an O vacancy with added H near the interface of GeO2 on Ge(001), 0.4 Å into the amorphous GeO2 from interface 1 by TASK (remark: one site in one model; one charge is only metastable; the passivant doesn't stay bonded at the defect; the same calculation in HSE06 missed its lab check) => (+3/+2) charge transition level above the Ge VBM -0.67 eV, (+3/+1) charge transition level above the Ge VBM -1.38 eV, (+2/+1) charge transition level above the Ge VBM -2.09 eV, (+1/0) charge transition level above the Ge VBM 1.06 eV
zinc-blende indium phosphide [#216], C<sub>In</sub> defect, defect charge -1, C in a relaxed off-site position, scattering by free carriers excluded, 1e20 defects per cm³ by r²SCAN + T-matrix and Boltzmann transport (remark: this method missed its lab check on dopants that give free carriers; the defect's scattering is probably a little low; rough, as its electronic state depends on the k-points) => lattice thermal conductivity κ<sub>L</sub> at 300 K for a boundary mean free path of 20 nm 3.13 W/m·K, lattice thermal conductivity κ<sub>L</sub> at 300 K for a boundary mean free path of 100 nm 5.89 W/m·K, lattice thermal conductivity κ<sub>L</sub> at 300 K for a boundary mean free path of 1000 nm 10.8 W/m·K
cubic aluminum antimonide [#216], Fe<sub>Al</sub> defect, neutral charge state, spin moment 5 μ<sub>B</sub>, defect density 1×10²⁰ cm⁻³ by PBEsol (partly with r²SCAN force constants) + T-matrix and Boltzmann transport (remark: the same calculation in r2SCAN missed its lab check; leaves out scattering by the defect's spin or reorientation) => lattice thermal conductivity κ<sub>L</sub> at 300 K for a boundary mean free path of 20 nm 4.07 W/m·K, lattice thermal conductivity κ<sub>L</sub> at 300 K for a boundary mean free path of 100 nm 8.55 W/m·K, lattice thermal conductivity κ<sub>L</sub> at 300 K for a boundary mean free path of 1000 nm 16.7 W/m·K
amorphous In-Ga-O with In:Ga = 1:5, O atom (bonded to 3 Ga at 1.82 to 1.96 Å) (the lower in coupling of 2 such), quenched sample no. 5, free of defects by r²SCAN with semicore states (remark: such values missed their lab check; a learned potential made the glass) => nuclear quadrupole coupling constant C_Q of ¹⁷O 4.20 MHz
ScF<sub>3</sub>(100) slab at its fivefold-coordinated site, ligand transfer F* + BBr3 → Br* + BFBr2, which hands Br to a top Sc atom (originally bonded to 5 F), surface area of 1.62 nm² per cell by r²SCAN+rVV10 (remark: not checked against measurements) => reactant adsorption energy before reaction (negative means binding) -1.49 eV, ΔE<sub>r</sub> from isolated reactants to desorbed products -0.73 eV, energy of reaction from the isolated reactants to the adsorbed products, without desorption -2.18 eV, desorption energy of the volatile product 1.45 eV
adsorbed CH<sub>3</sub>C(CH<sub>3</sub>)O on Pt(111) by detailed balance with unit sticking on optB88-vdW//rev-vdW-DF2 (remark: the same calculation in rev-vdW-DF2 missed its lab check on binding energies) => log10 of the thermal desorption rate constant k<sub>des</sub> in s⁻¹ at 200 °C 9.7, log10 of the thermal desorption rate constant k<sub>des</sub> in s⁻¹ at 300 °C 10.9, log10 of the thermal desorption rate constant k<sub>des</sub> in s⁻¹ at 400 °C 11.7
pristine α-Al<sub>2</sub>O<sub>3</sub>(1-102), surface O atom (bonded to H and 3 Al; donating an H bond to S; 0.1 Å above the adsorbate-free surface's top heavy atom) beside reacted EtSH (split into C2H5S (on Al) and H (on O)), 0.82 nm⁻² coverage by r²SCAN+rVV10 (remark: other products may be lower) => oxygen–hydrogen bond length 1.02 Å, d<sub>min</sub>(O–Al) 1.85 Å, max. O-Al bond distance 2.15 Å, H···S hydrogen-bond length (as donor) 2.04 Å
amorphous In-Ga-O with In:Ga = 3:1, O atom (neighbours Ga at 1.98 Å (which has 4 O), In at 2.15 Å (5 O), In at 2.22 Å (5 O), In at 2.27 Å (5 O); 2.7 Å from the defect) at an O vacancy (charge 0; the missing O was bonded to 4 In; nearest metals In at 1.5 Å, In at 2.2 Å, In at 2.2 Å, In at 2.5 Å and In at 3.7 Å), spectral broadening 1 eV, measured ZnO peak used as the energy calibration standard by r²SCAN with a full core hole (remark: such values missed their lab check; a learned potential made the glass) => O K-edge absorption onset at a cross section of 0.25 Mb 531.39 eV, center of gravity of the O K-edge absorption from 528 to 548 eV 538.17 eV, O K-edge XANES peak energy (peak 1 of 2) 533.3 eV, position of the 2nd of 2 oxygen K-edge absorption peaks 536.5 eV
Ru deposition on an Ru(0001) substrate by thermal ALD with sequential exposures to Ru(PF<sub>3</sub>)<sub>5</sub> and then N<sub>2</sub>O, doses: 10 Pa for 2 s then 100 Pa for 10 s, with 5 s purges by a mean-field microkinetic model on optB88-vdW//rev-vdW-DF2 (worse than guessing on published processes) (remark: this model missed its lab check; no growth of Ru, with solid RuO2 favoured; that may be false, as this functional puts deposition too far uphill) => net per-cycle Ru growth at 200 °C 0.028 atoms/nm²
(100)-oriented tetragonal Hf<sub>0.5</sub>Zr<sub>0.5</sub>O<sub>2</sub> film (P42/nmc) sandwiched between short-circuited nitrogen-terminated TiN(111) electrodes, 8 cation planes thick, ordered alloy, clamped to the polar phase's lattice, pseudocubic indices, fourfold axis in the plane along the polar phase's long axis, rock-salt TiN strained to fit the film, abrupt single-domain model by r²SCAN+rVV10 (remark: not checked against measurements) => lower principal epitaxial strain of the electrode on the film (tensile positive) 1.2 %, maximum principal strain of the electrode matched to the film (tensile positive) 1.4 %
NH<sub>3</sub> oxidative addition at the (acac)Cu fragment to form (acac)CuH(NH<sub>2</sub>) in the gas phase, acac: acetylacetonate by transition-state theory with Eckart tunneling on r²SCAN-D4//ωB97X-D3(BJ) (remark: the same calculation in ωB97M-V missed its lab check on rates; needs a change of spin, so may be far slower; may be far slower at low pressure; a path in another spin may be far faster) => base-10 logarithm of the bimolecular rate constant in cm³ molecule⁻¹ s⁻¹ for the triplet path at 100 °C in the high-pressure limit -38.5, base-10 logarithm of the bimolecular rate constant in cm³ molecule⁻¹ s⁻¹ for the triplet path at 200 °C in the high-pressure limit -33.1, base-10 logarithm of the bimolecular rate constant in cm³ molecule⁻¹ s⁻¹ for the triplet path at 300 °C in the high-pressure limit -29.5, base-10 logarithm of the bimolecular rate constant in cm³ molecule⁻¹ s⁻¹ for the triplet path at 400 °C in the high-pressure limit -26.9
CuAu-I ordered InGaAs<sub>2</sub>, Sb<sub>Ga</sub> defect, total magnetization (μB): 0 for q = +2, 1 for q = +1 by HSE06 (remark: such values missed their lab check) => emission FWHM at 0 K for hole capture in charge state +1 0.13 eV
tetragonal niobium trialuminide [#139], D0_22 structure, under negative hydrostatic pressure by RPBE => hydrostatic tensile stress at a mean linear strain of 0.8% 2.77 GPa, hydrostatic tensile stress at a mean linear strain of 2% 6.40 GPa, hydrostatic tensile stress at a mean linear strain of 4% 11.2 GPa, hydrostatic tensile stress at a mean linear strain of 6% 14.8 GPa, hydrostatic tensile stress at a mean linear strain of 8% 17.3 GPa, hydrostatic tensile stress at a mean linear strain of 10% 19.0 GPa
reaction Mo(PF<sub>3</sub>)<sub>6</sub>* → Mo(PF<sub>3</sub>)<sub>5</sub>* + PF<sub>3</sub>* on Si-terminated tetragonal MoSi<sub>2</sub>(112) precovered with 2.4 H per nm², in-plane cell area 1.65 nm² by harmonic transition-state theory on r²SCAN+rVV10//rev-vdW-DF2 (remark: the same calculation in rev-vdW-DF2 missed its lab check on clean surfaces' barriers; may be too fast, as any rise to the separated fragments isn't counted) => lg(k<sub>fwd</sub>/s⁻¹) at 200 °C -1.4, lg(k<sub>fwd</sub>/s⁻¹) at 300 °C 1.2, lg(k<sub>fwd</sub>/s⁻¹) at 400 °C 3.0, decadic logarithm of the reactive sticking coefficient at 300 °C in the absence of blocking by the layer -11.2
B1 magnesium oxide, Ti<sub>Mg</sub>-V<sub>O</sub> complex, ground-state configuration in each charge state by HSE06 (remark: not checked against measurements) => relaxation volume ΔV<sub>rel</sub> of the 0 charge state 4.4 Å3
cubic gallium antimonide [#216], iron on the gallium sublattice at the Ga-core 30° Shockley partial dislocation, Burgers vector 1/6⟨112⟩, line along ⟨110⟩, glide plane (111), core structure: glide set, with its core atoms paired along the line, one defect per 17.3 Å of line by HSE06 on r²SCAN geometries (remark: not checked against measurements; one charge is missing in this method; includes the potential of a charged line, which depends on the cell; an electronic state is unsure) => ε(0/-1) − E<sub>VBM</sub>,bulk at the core 0.15 eV
glassy Y<sub>2</sub>O<sub>3</sub>, reaction Y-O + HBr → Y-Br + H-O of one molecule with one Y-O bond, one typical site: 2.21 Å bond, attacked Y with 6 O neighbors, leaving O with 4 Y neighbors, angles to the bond 100°, 104° and 123° by PBE0-D3(BJ) on r²SCAN+rVV10 geometries (remark: a learned potential made the glass) => calculated Γ-point band gap of the cell before the molecule is introduced 6.05 eV
diamond (carbon), Co<sub>C</sub> defect, total magnetization (μB): 0 for q = +1, 1 for q = 0 by DD-r²SCAN (remark: such values missed their lab check) => PL FWHM (0 K, electron capture, initial charge +1) 0.25 eV, emission FWHM at 0 K for hole capture in charge state 0 0.28 eV
gas-phase formation of InCl<sub>3</sub> and CH<sub>4</sub> from In(CH<sub>3</sub>)Cl<sub>2</sub> and HCl by protonolysis by r²SCAN-D4//ωB97X-D3(BJ) (remark: the same calculation in ωB97M-V missed its lab check on activation energies) => enthalpic barrier at 298 K from infinitely separated reactants along the singlet reaction path 35.8 kJ/mol
IrCl(CO)<sub>3</sub>(ads) on O-precovered Ir(111) with an O areal density of 7.8 × 10^14 cm⁻², in-plane cell area 1.03 nm² by r²SCAN+rVV10//rev-vdW-DF2 (remark: the same calculation in rev-vdW-DF2 missed its lab check on clean surfaces; it may split as it lands) => shift in adsorption energy vs. the clean surface (positive if weaker) 1.43 eV
wurtzite GaN with Zn on 37.5% of the cation sites and W on 12.5% of the cation sites, stress-free, one quasi-random Ga24Zn18W6N48 cell, uniform polarization reversal through the layered hexagonal structure by PBEsol (remark: not checked against measurements; a structure has almost no gap, so the k-mesh may be too coarse; an electronic state is unsure) => ferroelectric switching barrier 199.7 meV per formula unit, energy offset of the reversed-polarization state from the starting state, without dopant migration 8.5 meV per formula unit
polar orthorhombic (Pca21) HfO<sub>2</sub> with Ca on 3.12% of the cation sites and Mo on 3.12% of the cation sites, stress-free, one Hf<sub>30</sub>CaMoO<sub>64</sub> SQS, homogeneous ferroelectric reversal along the tetragonal-mediated path by PBEsol (remark: the same calculation in r2SCAN+rVV10 missed its lab check; real films switch at far lower fields) => intrinsic switching field from the maximum slope of the energy path, forward 15.2 MV/cm, intrinsic coercive field from max. dE/dP along the path, backward switching 13.6 MV/cm
m-HfO<sub>2</sub>(-111) chlorinated to 9.2 Cl per nm², ligand transfer Cl* + Hdmae → dmae* + HCl (dmae = 2-dimethylaminoethoxide), which hands dmae to a top Hf atom (originally bonded to 4 O and 3 Cl), surface area of 1.31 nm² per cell by HSE06-D3(BJ)//r²SCAN+rVV10 (remark: r2SCAN+rVV10 missed its lab check on barriers; a lower path may exist; includes the strain of a crowded layer) => E(TS) − E(adsorbed state) 1.40 eV, energy of the TS referenced to the separated reactants 0.65 eV, overall activation energy with desorption included, taken as the largest climb from any state to a later one 1.40 eV
gaseous NbF5(thf), name: pentafluoro(tetrahydrofuran)niobium by G0W0@ωB97X-D3(BJ)//ωB97X-D3(BJ) (remark: not checked against measurements) => ionisation energy of occupied level 7, counted from the highest, degenerate levels grouped 14.9 eV, ionisation energy of occupied level 8, counted from the highest, degenerate levels grouped 15.0 eV, ionisation energy of occupied level 9, counted from the highest, degenerate levels grouped 15.4 eV, ionisation energy of occupied level 10, counted from the highest, degenerate levels grouped 15.9 eV, ionisation energy of occupied level 11, counted from the highest, degenerate levels grouped 16.0 eV, ionisation energy of occupied level 12, counted from the highest, degenerate levels grouped 16.1 eV
gaseous ZrCl4(NCMe), name: (acetonitrile)tetrachlorozirconium by ωB97M-V//ωB97X-D3(BJ) => ΔE<sub>relax</sub> of the anion (neutral geometry → rearranged minimum) -0.67 eV
decomposition of surface-bound Ni(PF<sub>3</sub>)<sub>3</sub> to surface-bound Ni(PF<sub>3</sub>)<sub>2</sub> and PF<sub>3</sub> on aluminum-terminated Ni<sub>2</sub>Al<sub>3</sub>(10-11) by RPBE//rev-vdW-DF2 (remark: no saddle was found on the path) => energy of the highest point on the proposed path relative to the adsorbed reactant 0.20 eV
reaction Mo(CH2CHCH2)Cp(CO)2* → Mo(CH2CCH2)Cp(CO)2* + H* on Mo(321) precovered with 10.8 NH per nm², in-plane cell area 1.67 nm² by harmonic transition-state theory on optB88-vdW//rev-vdW-DF2 (remark: the same calculation in rev-vdW-DF2 missed its lab check on clean surfaces' barriers; may be too fast, as any rise to the separated fragments isn't counted) => decadic logarithm of the reactive sticking coefficient at 300 °C in the absence of blocking by the layer -7.2
diffusion of the interstitial C in bulk NiSi2 by PBEsol (remark: the same calculation in r2SCAN missed its lab check) => migration energy 0.50 eV
chd adsorbed on Al/Ru-terminated RuAl(110), chd: 1,3-cyclohexadiene by RPBE//rev-vdW-DF2 (remark: the same calculation in rev-vdW-DF2 missed its lab check on binding energies) => harmonic Gibbs free energy of adsorption at 10 Pa and 200 °C 0.62 eV, harmonic Gibbs free energy of adsorption at 10 Pa and 300 °C 0.90 eV, harmonic Gibbs free energy of adsorption at 10 Pa and 400 °C 1.17 eV
interstitial hydrogen near the 4H-SiC(1-100)/SiO<sub>2</sub> interface, host a-SiO<sub>2</sub>, depth from interface 2: 1.8 Å, bonded neighbors: 1 O at q = +1, 1 C at q = -1 by HSE06 (remark: one site in one model; the H stays a proton, with its electrons on the stack's own atoms; not converged with the cell's size; its depth differs with its charge; this method missed its lab check) => effective electron correlation energy, U_eff, of the defect in charge state 0 0.02 eV
Pca2₁ Hf<sub>0.5</sub>Zr<sub>0.5</sub>O<sub>2</sub>, biaxially strained (+1%) (011) film, single Hf<sub>16</sub>Zr<sub>16</sub>O<sub>64</sub> SQS, coherent polarization reversal by exchange of the polar and nonpolar spacer layers by HSE06 on r²SCAN+rVV10 geometries => calculated band gap E<sub>g</sub> (at the transition state) 6.0 eV
hydroxylated hexagonal La2O3(0001), with 10.0 OH per nm², N atom (in C4H13N2OZr; bonded to 2 C and Zr; accepting an H bond from O; one of 2 alike) of the adsorbed product of the step O-Zr(NMe2)3* + H2O → O-Zr(NMe2)2(OH)* + HNMe2 (earlier: Zr(NMe2)4 binds at O-H and loses NMe2 as HNMe2), coverage 0.83 per nm² by r²SCAN on r²SCAN+rVV10 geometries (remark: one of several forms of this termination; the surface is metastable, as it has a lower form; the product may have lower forms; a little less sure, as it converged slowly) => Bader atomic charge q(N) in the core-hole final state, hole charge counted -1.22 e, ΔN<sub>Bader</sub> of the adsorbate (core-hole state minus ground state, overestimates charge transfer) 0.17